Simulation summary

r²SCAN gives barium rhodium tin arsenide (BaRh2SnAs) (space group I4mm) a mean atomic volume of 23.4 Å³/atom. HSE predicts that bismuth mercury fluoride (BiHgF5) (space group P3m1) has a mean atomic volume of 14.9 Å³/atom.